First-principles data

Task: estimate the HSE result for the (1 1 0) facet of CaPd2Sb (space group Pnma) (7.8 Å thick).
Answer: work function 4.2 eV